| Compound | Method | Log10 of the holes per cm³ | Acceptor level [eV] | Log10 of the compensating charge per cm³ | Log10 of the solubility per cm³ | Supersaturation [eV] |
|---|---|---|---|---|---|---|
| GaSb:Be ([Be] = 10^18.85 cm⁻³, growth temperature 700 °C, anion share 0.54) | VASP (PBEsol) | 19.55 | 0.0100 | 14.93 | 20.41 | -0.554 |